DFT results

RPBE//r²SCAN+rVV10 predicts that the etch reaction BaF2(s) + 2 NH3(g) → BaF2(NH3)2(g) of bulk solid BaF2 in Fm-3m (remark: only r2SCAN+rVV10 has a lab check's verdict) has a net reaction energy per atom removed of 1.83 eV.